{"formula": "indium telluride In3Te2", "sg": "R-3m, no. 166", "case": "(11-20) facet, thickness t = 8.6 Å", "xc": "HISS", "remark": "doubtful: it includes the strain energy of another functional's geometry", "E_surf [J/m2]": 0.27}
{"formula": "AuC2Nb4Si", "sg": "P-6m2, no. 187", "case": "(11-20) facet, thickness t = 4.8 Å", "xc": "HSEsol", "remark": "doubtful: it includes the strain energy of another functional's geometry", "E_surf [J/m2]": 2.62}
{"formula": "BaIrRhP2", "sg": "I-4m2", "case": "(100) surface, 7.8 Å film", "xc": "HISS", "remark": "doubtful: it includes the strain energy of another functional's geometry", "E_surf [J/m2]": 0.89}
{"formula": "AsRhS", "sg": "P2_13, no. 198", "case": "(001) facet, thickness t = 14.4 Å", "xc": "DFT-PBEsol", "E_surf [J/m2]": 1.33}